## AgCr4MnSe8 (I-4m2)
DFT-r2SCAN results
lattice constant a: 7.542 Å
lattice constant c: 10.65 Å

## orthorhombic CsHO (Pnma, orthorhombic), (110) facet, d_slab = 9.2 Å
DFT-r2SCAN results
calculated band gap: 3.52 eV